We ran DFT-r2SCAN on CoIr2Te6 (C2/m) and found that its magnetization M is 0.06 μ_B/atom.